Compound; Case; Functional; Remark; Hirshfeld spin population of Bi, N↑ − N↓ [Bohr magnetons]; Total magnetic moment [Bohr magnetons]
one Bi atom on free-standing 1L 1H-MoS2 with a 21.8°-misoriented 5-7 tilt boundary with S-S bonds; at the energy maximum along the penetration reaction coordinate; r²SCAN+rVV10; the spin state depends on the k-mesh; 0.06; 3